Calculated properties

formula & space group & functional & refractive index in PBEsol & birefringence in PBEsol & measured \\
\hline
spinel CoGa$_{2}$O$_{4}$ & - & PBEsol, on the structure from r2SCAN+U, of the electrons alone, at long wavelengths & 2.340 & 0.000 & refractive index = 1.98 (spinel, single crystal, at 800 nm, ellipsometry) \\
trigonal CaMg$_{2}$N$_{2}$ & P$\bar{3}$m1 & PBEsol, on the structure from r2SCAN, of the electrons alone, at long wavelengths & 2.410 & 0.096 & - \\
orthorhombic MgVO$_{3}$ & Cmcm & PBEsol, on the structure from r2SCAN+U, of the electrons alone, at long wavelengths & 1.936 & 0.348 & - \\
monoclinic AlNbO$_{4}$ & - & PBEsol, on the structure from r2SCANh, of the electrons alone, at long wavelengths & 2.044 & 0.139 & - \\